HSE06 gives MoSi7Se8S7Cl [P1, triclinic] a computed band gap of 2.39 eV.
r2SCAN gives a BaSrSiO4(210) slab [Pnma, orthorhombic] a surface energy of 0.83 J/m².